F2 on OH/H-terminated Ge(100)-(2×1), one of each per dimer, with the OH groups all on one side of the dimer row, coverage 0.78 per nm², reacted: split into 2 × F (on Ge), 1 F-F bond opened | rev-vdW-DF2//r2SCAN+rVV10 (remark: not checked against measurements) | reactive adsorption energy from the gas (negative if exothermic) -6.13 eV
CH2C(CH2)N adsorbate on NiAl(100), Al-terminated | rev-vdW-DF2 | shortest bond from adsorbate C to surface Al 2.08 Å | shortest bond from adsorbate N to surface Al 1.93 Å | C-H bond length within the adsorbate 1.10 Å | C-C bond length within the adsorbate 1.46 Å | C-N bond length within the adsorbate 1.34 Å
W-site-doped 2H-WSe2 (P63/mmc) with an atomic ratio Mn/(W + Mn) of 4.17% (6.7×10²⁰ cm⁻³), bulk layered crystal, periodic array of neutral dopants, at the undoped r2SCAN+rVV10 lattice, site symmetry mm2 | r2SCAN+rVV10 (remark: not checked against measurements; another form is close in energy, and other methods may prefer it) | mean linear lattice strain if the cell were freed -0.020 % | lattice strain along c if the cell were freed -0.171 % | lattice strain perpendicular to c if the cell were freed 0.056 % | linear lattice strain per dopant density -0.29 Å³ | theoretical change in the band gap from the dopants' lattice strain alone -0.009 eV
one Li adatom on free-standing monolayer 1H-MoS2 with two S vacancies, one per face at the closest possible separation, under 6% biaxial tensile strain | HSE06+rVV10 on r2SCAN+rVV10 geometries (remark: not checked against measurements) | barrier to pass through the sheet from where it lands 0.00 eV
undercoordinated Si atom (two bonds to O, one to Si, one dangling) near the boundary between SiO2 and the (110) surface of Si0.75Ge0.25 strained to a Si substrate, 1.4 Å into the amorphous SiO2 from interface 1, total charge 0, reaction: Si-H + NH3 → Si-NH2 + H2 | HISS (remark: one path at one site in one model; an end point may not be fully relaxed; the path dips below its start; not checked against measurements) | energy of the initial state relative to the neutral passivated site alone and NH3 in the gas 0.39 eV
α-alumina, rhenium at the aluminum position (Re_{Al}), defect charge of +4 | r²SCAN (remark: such values missed their lab check, which had only other elements) | initial-state Al 2p binding-energy shift from the perfect crystal (one atom 2.9 Å from the defect's centre) 2.09 eV | initial-state Al 2p binding-energy shift from the perfect crystal (mean over 3 atoms 3.0 Å from the defect's centre) 1.78 eV | initial-state Al 2p binding-energy shift from the perfect crystal (mean over 2 atoms 3.4 Å from the defect's centre) 1.52 eV
gaseous Mn(NH2)(CO)3, name: amidotricarbonylmanganese | ωB97M-V//ωB97X-D3(BJ) | Mn 3d share of the extra electron's orbital in the relaxed anion 63 % | C 2p share of the extra electron's orbital in the relaxed anion 16 % | C 2s share of the extra electron's orbital in the relaxed anion 8 % | O 2p share of the extra electron's orbital in the relaxed anion 7 % | share of the extra electron's orbital in the relaxed anion that lies outside the free atoms' occupied shells 5 % | root-mean-square radius of the extra electron's orbital in the relaxed anion 1.5 Å
antiparallel bilayer of Bi2SeTe2 with its upper layer shifted 5/12 of the cell's long diagonal from AbCaB BaCbA stacking, sites lettered from the bottom, anions in capitals, AbCaB CbAcB is at 1/3 | r2SCAN+rVV10 (remark: not checked against measurements) | energy relative to AbCaB CbAcB stacking 14.73 meV per unit cell | interlayer spacing between the facing atomic planes 3.266 Å | electrostatic potential step (vacuum above minus below) 24.4 mV
alpha-quartz silica, complex of an oxygen vacancy defect and carbon at the oxygen position (Vac_{O}–C_{O}), total magnetic moment 1 μB for q = -1 and 0 μB for q = -2 | HSE | transition level above valence band (-1/-2) 6.26 eV | transition level below conduction band (-1/-2) 1.56 eV
monoclinic gallium oxide, beryllium at the gallium position (Be_{Ga}), Ga site, CN = 4 (O), d_avg = 1.84 Å, M = 2 μB (q = +1), 1 μB (q = 0) | HISS (remark: the same atoms are lower as another defect; the host also self-traps holes; such barriers missed their lab check, and real ones can be far lower) | classical capture barrier from the configuration-coordinate curves (hole capture at charge 0) 0.03 eV | Marcus capture barrier (hole capture at charge 0) 0.03 eV
amorphous ternary oxide containing indium and gallium in a mole ratio of 1 to 2, O atom (bonded to 2 In and 2 Ga at 1.93 to 2.25 Å), pristine, quenched model 4 | HSE06 on r2SCAN geometries (remark: such values missed their lab check; a learned potential made the glass) | quadrupole coupling C_Q of ¹⁷O -3.59 MHz
gaseous Ni(PF3)2, name: bis(trifluorophosphine)nickel | binary-encounter-Bethe (BEB) theory on G0W0 levels//ωB97X-D3(BJ) (remark: not checked against measurements) | total electron-impact ionization cross section at 10 eV 0.414 Å² | total electron-impact ionization cross section at 12 eV 0.918 Å² | total electron-impact ionization cross section at 15 eV 1.71 Å² | total electron-impact ionization cross section at 20 eV 3.76 Å² | total electron-impact ionization cross section at 30 eV 8.41 Å² | total electron-impact ionization cross section at 50 eV 13.4 Å²